GGA-PBEsol predicts that Ca2Cu2Zn (Immm) has an incompressibility of 52 GPa.
GGA-PBEsol gives CaLa2RhO6 (R-3) an incompressibility of 122 GPa.
SevenNet-0+D3(BJ) (machine-learned potential) predicts that Ba2MgSe2F2 (P-4m2) has an incompressibility of 49 GPa.
r2SCAN meta-GGA predicts that NaLiPb2S3 (Cm) has an incompressibility of 24 GPa.
MACE-MPA-0 (machine-learned potential) gives Pd7Co (I4/mmm) (remark: not the ground state) an incompressibility of 152 GPa.
GGA-PBEsol predicts that Ag7Sn (Fmmm) has an incompressibility of 111 GPa.
MACE-MPA-0 (machine-learned potential) gives GdMnTiSn2 (I-4m2) (remark: not the ground state) an incompressibility of 70 GPa.
HSE06 hybrid DFT predicts that ordered Ba0.75Ca0.25S (P4/mmm) has an incompressibility of 46 GPa.